- TaV2W2Si10(001) in C2, no. 5: r2SCAN surface energy σ 2.25 J/m2
- ordered Pb3Zr0.125Ti0.875O5(100) in P1, no. 1: r2SCAN surface energy σ 0.37 J/m2
- Mg5Zn6(081) in Cmmm, no. 65: r2SCAN surface energy σ 0.82 J/m2
- La4Nd4O7S4(201) in Cm, no. 8: r2SCAN surface energy σ 0.66 J/m2
- ZrBeSi(11-24) in P6_3/mmc, no. 194: r2SCAN surface energy σ 2.18 J/m2
- La2CrO6(001) in C2/c, no. 15, non-spin-polarized: r2SCAN surface energy σ 0.72 J/m2
- NaYSe2 in R-3m, (10-17) surface: r2SCAN+rVV10 surface energy σ 0.60 J/m2
- monoclinic Ba2BiTaO6(110): r2SCAN (remark: perhaps lowered by a distortion) surface energy σ 0.65 J/m2
- Sc2RuAl3(21-30) in P6_3/mmc, no. 194: r2SCAN surface energy σ 1.62 J/m2
- PrGeSi(015) in Imma, no. 74: r2SCAN surface energy σ 0.56 J/m2
- Nb6GeSb(221) in Pm-3, no. 200: r2SCAN surface energy σ 2.03 J/m2
- ordered TlSe0.5S0.5(011) in Fmmm, no. 69: r2SCAN surface energy σ 0.20 J/m2